Computed values

The (110) surface of SrY4In5 (P4/mmm) (10.6 Å film) was studied in WC (remark: doubtful: it includes the strain energy of another functional's geometry), where its surface energy per unit area equals 0.95 J m-2.